DFT results

At the r²SCAN level, cubic magnesium oxide (space group Fm-3m) (tensile axis ∥ [111], all other σ_ij = 0) (remark: past the first instability in r2SCAN) shows a length of the most stretched Mg–O bond at 17.5% tensile strain of 2.218 Å, a length of the most stretched Mg–O bond at 20% tensile strain of 2.241 Å, a length of the most stretched Mg–O bond at 22.5% tensile strain of 2.264 Å, a length of the most stretched Mg–O bond at 25% tensile strain of 2.287 Å, a length of the most stretched Mg–O bond at 27.5% tensile strain of 2.312 Å and a length of the most stretched Mg–O bond at 30% tensile strain of 2.336 Å.